First-principles data

Compound  Symmetry  Case  Theory  Remark  Result  measured
gaseous AsCl2(NCO)  -  name: dichloro(isocyanato)arsine  binary-encounter-Bethe (BEB) theory on Hartree-Fock orbitals with an ωB97M-V threshold  not checked against measurements  Maxwellian electron-impact ionization rate coefficient at Te = 2 eV 1.6e-16 m³/s; Maxwellian electron-impact ionization rate coefficient at Te = 3 eV 1.7e-15 m³/s; Maxwellian electron-impact ionization rate coefficient at Te = 5 eV 1.3e-14 m³/s; Maxwellian electron-impact ionization rate coefficient at Te = 10 eV 7.9e-14 m³/s  -
AlN(10-10), with one OH on each top Al and one H on each top N, after replacing 4.3 OH per nm² by Cl  -  removal of one surface atom as AlCl3(g), A = 0.93 nm² per surface cell  rev-vdW-DF2//r²SCAN+rVV10  not checked against measurements; an upper bound; the starting surface has a lower form  removal energy at the easiest site found, with any ligands taken from the surface 6.31 eV  -
H/Si(001)-(2×1)  -  reaction SiH2(g) + H* → SiH3* (insertion in a surface bond) at a surface Si atom, lateral cell area of 2.36 nm²  HSE06-D3(BJ)//r²SCAN+rVV10  not checked against measurements; a structure isn't fully relaxed  reaction energy with the separated reactants as the zero of energy, to the product -3.04 eV  -
clean Si0.5Ge0.5(001)-(2×1), coherently strained to the Si lattice constant (−2.0%)  -  reaction BH3(g) → BH2* + H* (dissociative adsorption; BH2 goes to the Si atom and H to the Ge atom) at the two atoms of one dimer (bare Si and bare Ge), lateral cell area of 2.36 nm²  RPBE//r²SCAN+rVV10  not checked against measurements; one random arrangement of the alloy  adsorption energy before reaction (negative if bound) -1.23 eV; reaction energy with the separated reactants as the zero of energy, to the product -1.20 eV  -
TaRhP  Pnma  r2SCAN structure, axes b < a < c  HSE06 + Boltzmann transport with a constant mean free path  the same calculation in r2SCAN missed its lab check  apparent carrier concentration from the magnitude of the mean Hall coefficient at 295 K 1.76 ×10²² cm⁻³; μH/λ at 295 K (mean free path λ in nm) 2.14 cm2/V·s  -
bond-cleaving attack of HF, accompanied by AcOH, on the Si–N bond of the Si3N4 cluster model Si(NH2)3-NHSiH3 in water  -  1 M pre-complexed etchant, +3 explicit H2O, associative route  ωB97M-V/SMD//B3LYP-D4  this method missed its lab check  G_rel of the reactant complex (RC) at 25 °C, with the infinitely separated reactants set to zero -13.1 kJ/mol; ΔG of TS1 for Si-F bond formation at 25 °C with respect to the separate reactants -1.7 kJ/mol; Gibbs free energy of the first intermediate (adduct) relative to the separated reactants at 25 °C -57.1 kJ/mol; Gibbs energy ΔG of transition state 2 (transfer of hydrogen) relative to the infinitely separated reactants at 25 °C -38.6 kJ/mol; G_rel of intermediate 2 (adduct, 25 °C, reference: reactants at infinite separation) -48.6 kJ/mol; ΔG(TS3, Si–N cleavage) vs. separated reactants at 25 °C -27.2 kJ/mol  -
NH2/NH-terminated amorphous Si3N4 (4.3 NH2/nm², 4.3 NH/nm²)  -  MoCl5 adsorbed, slab cell with a surface area of 1.16 nm²  r²SCAN+rVV10  includes a surface proton's move; one patch of a glass that a learned potential made; the slab has a lower form  minimum Mo(molecule)–N(surface) distance 1.88 Å; minimum Cl(molecule)–H(surface) distance 2.08 Å; adsorption-induced elongation of the molecule's longest-stretched Mo-Cl bond 10 %; net molecular charge in the adsorbed state (Bader partitioning) -0.68 e  -
clean TiN(100) surface  -  reaction [C4H9S]* + WF6 → F* + [C4H9S]WF5 at a full inhibitor layer of butanethiol (bound by BuSH → C4H9S* + ½ H2; 5.6 per nm²), less one molecule per cell,, 1.78 nm² supercell, gas pressure 10 Pa  transition-state theory on rev-vdW-DF2//r²SCAN+rVV10  not checked against measurements; an unconfirmed saddle; other bonds change too; the reference layer relaxed to a lower form; with estimated vibrations  log10 of the net turnover frequency in s⁻¹ at 250 °C, neglecting competing reactions -4.3; log10 of the net turnover frequency in s⁻¹ at 400 °C, neglecting competing reactions -3.5; log10 of the net turnover frequency in s⁻¹ at 550 °C, neglecting competing reactions -3.0  -
a-SiO2 (4.1 OH/nm²)  -  I atom (bonded to Hf; I-Hf 2.82 Å; one of 2 alike) of intact adsorbed HfI4, areal coverage of 0.69 per square nanometer  r²SCAN+rVV10  one small patch, and a learned potential made the glass; the surface is metastable, as it has a lower form  z coordinate relative to the highest non-hydrogen atom of the slab without adsorbate -0.9 Å  -
elementary step CH3CCHCCH3* → CH3CCHCCH2* + H* on the Al-terminated (001) surface of θ-phase CuAl2 at a preadsorbed O coverage of 10.9 nm⁻²  -  lateral cell area: 1.46 nm²  harmonic transition-state theory on optB88-vdW//rev-vdW-DF2  the same calculation in rev-vdW-DF2 missed its lab check on clean surfaces' barriers; the surface itself rearranges; the layer rearranges into a higher form than its reference, and a lower one may exist; the layer has a lower arrangement that the search missed; the barrier may be too high, as the path starts above the reactants' lowest state; may include a further rebuilding of the surface  log10(k_rev/s⁻¹) at 300 °C, per site at unit coverages -8.5  -
germanium  -  monovacancy (VGe), total magnetization (μB): 0 for q = 0, 1 for q = -1  HISS  the spin is unsure; such values missed their lab check  free-to-bound emission linewidth at 0 K (electron capture in charge state 0) 0.08 eV; luminescence band width at 0 K for capture of a hole by the defect with charge -1 0.06 eV  -
the gas-phase abstraction Ru(PhEt)(chd) + OH → Ru(cyclo[C(CHCH3)CHCHCHCHCH])(chd) + H2O  -  PhEt: ethylbenzene, chd: 1,3-cyclohexadiene  ωB97X-D3(BJ)  -  partial atomic charge (Hirshfeld) on Ru in product 1 0.33 e; length of the new oxygen–hydrogen bond in the second reaction product 0.96 Å; Mayer bond index for the O-H bond formed in the second product 1.00; Hirshfeld charge at the O center of the second product -0.33 e  -
TaC  Fm-3m  B trapped at a vacancy of C, B next to 6 Ta, including the vacancy's formation, B taken from B2H6 with release of H2, removed C referred to the pure element  r²SCAN+rVV10 on rescaled r²SCAN geometries  not checked against measurements  heat of solution without zero-point correction 0.00 eV; solution energy E_sol with r²SCAN ZPE -0.31 eV  -
gaseous CoF2(OH)  -  name: difluoro(hydroxo)cobalt  binary-encounter-Bethe (BEB) theory on Hartree-Fock orbitals with an ωB97M-V threshold  not checked against measurements; Hartree-Fock's electronic state may differ from DFT's  total electron impact ionisation cross-section at 15 eV 0.101 Å²; total electron impact ionisation cross-section at 20 eV 0.807 Å²; total electron impact ionisation cross-section at 30 eV 2.63 Å²; total electron impact ionisation cross-section at 50 eV 4.69 Å²; total electron impact ionisation cross-section at 70 eV 5.61 Å²; total electron impact ionisation cross-section at 100 eV 6.07 Å²  -
Ti5Si3  P63/mcm  (0001) surface, outer planes as cut: Ti2/Ti3Si3/Ti2/Ti3Si3 at depths of 0.0/1.3/2.6/3.8 Å  optB88-vdW//rev-vdW-DF2  not checked against measurements  work function φ 3.3 eV  Ti5Si3 (P63/mcm): work function = 3.71 eV
clean Pt(111) surface after uptake of 5.0 O atoms/nm²  -  reaction O(g) → O(surface), A = 0.80 nm² per surface cell  r²SCAN+rVV10  this method missed its lab check; r2SCAN+rVV10's magnetism here may be an artefact  avg. reaction energy, zero to current coverage -4.05 eV  -
RuAl  Pm-3m  free-standing 0.57 nm diameter [111] nanowire, 10 atoms per repeat, as Al5Ru5  PBEsol on rescaled r²SCAN geometries  this method missed its lab check on elements' work functions  work function Φ 4.47 eV  -
polar orthorhombic Pca2₁ Hf0.5Zr0.5O2 with an O vacancy at the 180° domain wall on (110)  -  with the tetragonal pattern reversed and the polar layers in register, cations ordered in planes that alternate along c, charge 0, defect at (0.25, 0.25, 0.25) of the non-polar parent's cell, 4-fold O site, one defect per 74 Å² of wall, wall moving with oxygen crossing the cation plane  r²SCAN on r²SCAN+rVV10 geometries  not checked against measurements; depends on the cell's width  Eb (wall step through the defect, easier direction) 0.223 eV; barrier to the wall stepping through the defect in the less favorable direction 0.273 eV; overall energy barrier for the domain wall to pass the defect, easier direction 0.299 eV; highest overall energy barrier for domain-wall motion past the defect in the harder direction 0.327 eV; intrinsic domain-wall motion barrier (no defect) for the same wall area 0.262 eV  -
gaseous NiI2  -  name: nickel diiodide  B2GP-PLYP-D3(BJ)//ωB97X-D3(BJ)  not checked against measurements; the ion may have a lower form  IP_ad (cation rearranges during geometry optimization) 9.02 eV  -
clean Cu(111)  -  reaction thiophene → C4H3S* + H* (by C-H scission), slab cell with a surface area of 0.88 nm²  rev-vdW-DF2//r²SCAN+rVV10  r2SCAN+rVV10 missed its lab check on barriers  reaction barrier from the adsorbed state 1.35 eV; transition-state level, with the zero of energy at the separated reactants 0.76 eV  -
V(SH)3⁺ + SH + 2e⁻ channel in electron ionization of gas-phase V(SH)4  -  -  r²SCAN-D4//ωB97X-D3(BJ)  not checked against measurements  thermochemical threshold Eth(0 K) 10.82 eV  -
CH3CH2CH2CH3 adsorbed on the (110) facet of tetragonal-phase MoSi2 terminated by molybdenum and silicon  -  -  optB88-vdW//rev-vdW-DF2  the same calculation in rev-vdW-DF2 missed its lab check on binding energies  harmonic ΔG_ads at 200 °C, 10 Pa 0.54 eV; harmonic ΔG_ads at 300 °C, 10 Pa 0.79 eV; harmonic ΔG_ads at 400 °C, 10 Pa 1.02 eV  -
gaseous TeH(NEt2)  -  -  PBE0-D3(BJ)  -  dipole moment 1.14 D; HOMO level -6.19 eV; calculated E_LUMO − E_HOMO 5.37 eV; ZPE correction to the electronic energy 381.5 kJ/mol; S°_298 392 J/(mol K); harmonic wavenumber of the most intense infrared absorption 2044 1/cm  -
AlN in the flat-layer P6_3/mmc-type hexagonal structure (planarity imposed), with Mg on 25% and Ta on 12.5% of cation sites  -  in-plane lattice fixed to that of wurtzite (0001) at +3% biaxial strain, one Al30Mg12Ta6N48 special quasirandom structure  r²SCAN+rVV10  not checked against measurements  a 3.314 Å; c 4.329 Å  -
Ga in place of Zr at the 180° domain wall on (010) in polar orthorhombic (Pca21) ZrO2  -  with the tetragonal pattern reversed and the polar layers in register, which is locally Pbca, charge -1, defect at (0, 0, 0) of the non-polar parent's cell, one defect per 54 Å² of wall  r²SCAN+rVV10  not checked against measurements; uncorrected for its images' field, which can attract the wall  domain-wall binding energy of the defect (positive = bound) 0.001 eV; absolute energy difference between the two domains 0.001 eV  -
beta-gallium(III) oxide  C2/m  aluminum-oxygen pair (Al_Ga–O_i), defect charge +1, S = 1/2, Ga position (6 × O, d_avg = 2.00 Å), ~C1 point symmetry  PBEsol on HSE06 geometries  -  sum of Al atomic spin populations 0.00 electrons; sum of Ga atomic spin populations 0.00 electrons; sum of O atomic spin populations 1.00 electrons  -
fourth intermediate in the aqueous cleavage of the Si-N bond of Si(NH2)3-NHBH2 (a cluster model of SiBN) by HF with H3O⁺  -  3 further explicit waters, etchant at 1 mol/L, its parts already together, associative path; at this point: adduct  B3LYP-D4/C-PCM  -  Si–N distance to the leaving group 1.815 Å  -
IGZO  P2/m  sulfur-for-oxygen substitution (SO), with an ordered cation distribution, O site with local environment 1 Ga + 3 In, mean neighbour distance 2.15 Å, net spin moment 1 μB when the charge is +1 and 0 μB when it is 0, in a metastable geometry when it is +1  DD-r²SCAN  one charge is never the lowest (negative U); the carrier changes its orbital on the way; from an extrapolated curve; such barriers missed their lab check, and real ones can be far lower  classical hole capture barrier at charge 0 from the configuration coordinate diagram 0.01 eV  -
Si dangling bond (backed by two N and one O) with B in place of the Si near the interface of SiO2 on Si3N4  -  0.7 Å into the a-Si3N4 from interface 2  HSE06 hybrid DFT  one site in one model  integrated spin density in charge state 0 0.00 μB; shortest bond length of the B atom, to O, charge state 0 1.356 Å; IAO atomic charge of B for the defect in charge state 0 0.50 e  -
the reaction CNH* → CN* + H* on Si-terminated Mo3Si(110)  -  -  rev-vdW-DF2  -  N–H distance in the transition state, breaking bond 1.40 Å; TS imaginary mode frequency with a frozen slab (absolute value) 955 1/cm; net atomic Bader charges summed over the adsorbate in the transition state -1.09 e; ZPE correction to the forward barrier -0.13 eV  -
CoSi2(111) (bare, Si-Co-Si termination)  -  reacted SiH3(NMe2) (split into C2H8NSi (on Co and Si) and H (on Co and Si)), areal coverage of 0.91 per square nanometer  r²SCAN on r²SCAN+rVV10 geometries  other products may be lower  post-adsorption work function φ 4.26 eV  -
reaction Ni(CH2CHCH2)2(g) + H2(g) → Ni(s) + 2 CH3CHCH2(g)  -  -  rev-vdW-DF2  this method missed its lab check, putting depositions too far uphill  ΔEel for the reaction -1.65 eV; ΔG at 200 °C with each gas at 1 bar -1.72 eV; ΔG at 300 °C with each gas at 1 bar -1.77 eV; ΔG at 400 °C with each gas at 1 bar -1.82 eV  -